Computed values

When Hf2Mn (space group Fd-3m) is calculated with r²SCAN, the net magnetic moment μ is 0.0 Bohr magnetons per atom.
When MoCoSi (space group Pnma) is calculated with r²SCAN, the direction-averaged CLTE at 300 K (full QHA with r2SCAN) is 6.0 ppm/°C and the degree of cancellation of the positive thermal expansivity contribution by negative-γ phonon modes at T = 300 K (r2SCAN meta-GGA) is 3 %.
When K2CuTaSe4 (space group Fddd) is calculated with r2SCAN+rVV10, the bulk modulus is 23 GPa.
When the (110) facet of BaPtGaSn2 (space group I4mm) is calculated with r²SCAN, the WF is 3.3 eV.
We ran r²SCAN on the (30-31) facet of ScRu6P4 (space group P-6m2) and found that its surface energy σ is 2.2 J m-2.
We ran r²SCAN on LuInO3 (space group R-3) and found that its mass per unit volume is 8.51 g/cc, its energy relative to competing phases is 45 meV per atom and its E_coh is 5.86 eV/atom. Experimentally, LuInO3 (P63cm) has a density of 8.3 g/cm³.
When C (space group Immm) is calculated with AMSET without the carriers' screening of phonons (r2SCAN's bands fitted to HSE06's, with spin-orbit coupling), the μh (AMSET, 900 K) is 40 cm2/V·s, the p-type Seebeck coefficient S (10¹⁹ cm⁻³, 900 K, AMSET) is 546 μV K⁻¹, the hole drift mobility along the second-best axis at T = 900 K from AMSET is 42 cm2/V·s, the inverse hole lifetime due to polar phonons in the impurity-free crystal at 900 K is 17.5 per ps, the Fröhlich scattering fraction for holes in the impurity-free crystal at 900 K is 62 % and the hole conductivity σp from AMSET (10¹⁹ holes/cm³, 900 K) is 15 S/cm.
We ran r²SCAN on LaVN3 (space group P1) and found that its volume is 13 Å³/atom.
When SrV4S8 (space group R3m) is calculated with r²SCAN, the bulk modulus is 57 GPa.
When the (100) surface of CdIn2S4 (space group Fd-3m) is calculated with r²SCAN, the surface energy σ is 0.6 J m-2.
When Cd2OS (space group I-42d) is calculated with HSE, the volume is 20 Å³/atom.
When Cd5Te4Se (space group P3m1) is calculated with r2SCAN+rVV10, without spin-orbit coupling, over all directions, the electron effective mass m* is 0.14 m_e.
When YNi3 (space group R-3m) is calculated with r2SCAN, from the optical spectrum, the Drude plasma energy ħω_p is 2.82 eV.
When IrO3 (space group R-3c) is calculated with r²SCAN, the mass per unit volume is 9.38 g/cc, the energy relative to competing phases is 111 meV per atom and the DOS at the Fermi level is 0.44 per eV per atom.
When Nd2SBr2 (space group R-3m) is calculated with r2SCAN, with a whole hole, the σ_abs at the first S K-edge XAS peak (FCH) is 0.145 Mb, the position of the lowest-energy peak in the sulfur K-edge X-ray absorption spectrum calculated with a full 1s core hole is 2472.57 eV, the S K-edge E0 (first inflection, FCH) is 2472.0 eV and the photon energy of the most intense S 1s NEXAFS resonance with a full core hole is 2475.2 eV.
When Zr3RhO (space group Cmcm) is calculated with r2SCAN, harmonic, the softest optical mode frequency at the Γ point (r2SCAN, negative for an unstable mode) is 92 cm^-1, the r2SCAN wavenumber of the highest optical mode at Γ excluding the non-analytical term is 405 cm^-1, the min. cell-doubling phonon freq. (r2SCAN, imaginary as negative) is -30 cm^-1, the softest unstable phonon frequency calculated with the r2SCAN functional (negative, or 0 if there is none) is -30 cm^-1 and the maximum phonon frequency (r2SCAN) is 405 cm^-1.